According to r2SCAN+rVV10, Mg-doped m-ZrO2 (space group P21/c), 3.12 cat.% Mg, with 1.56% compensating and 3.12% uncompensated vacancies on the O sites (0 GPa, Zr31MgO61 quasirandom supercell, single configuration) (remark: not checked against measurements) has a B_VRH of 187 GPa and a shear modulus G (VRH) of 86 GPa.
According to r2SCAN+rVV10, ZrO2, tetragonal, S.G. P42/nmc, cation sites 6.25% Mg and 6.25% W (0 GPa, Zr28Mg2W2O64 quasirandom supercell, single configuration) (remark: not checked against measurements; the tetragonal cell is distorted, and is tetragonal only on average) has a B_VRH of 166 GPa and a shear modulus G (VRH) of 45 GPa.
At the r2SCAN+rVV10 level, vacancy-compensated HfO2:La (space group P42/nmc, 12.5 at.% La on a cation basis, 3.12% of O sites empty, dopants successively filling neighboring cation planes ⊥ b of the polar phase) (no applied stress or strain, modeled with a Hf28La4O62 cell) (remark: not checked against measurements; the tetragonal cell is distorted, and is tetragonal only on average) shows a B_VRH of 212 GPa and a shear modulus G (VRH) of 78 GPa.
At the r2SCAN+rVV10 level, monoclinic-phase Hf0.5Zr0.5O2 (P21/c) with 6.25% of anion sites occupied by Se (0 GPa, Hf16Zr16O60Se4 quasirandom supercell, single configuration) (remark: not checked against measurements) shows a B_VRH of 181 GPa and a shear modulus G (VRH) of 83 GPa.
According to r2SCAN+rVV10, O-deficient, Ca-doped monoclinic Hf0.75Zr0.25O2 (P21/c), 3.12% of cation sites holding Ca and 1.56% of O sites empty for charge neutrality (0 GPa, Hf23Zr8CaO63 quasirandom supercell, single configuration) (remark: not checked against measurements) has a B_VRH of 189 GPa and a shear modulus G (VRH) of 97 GPa.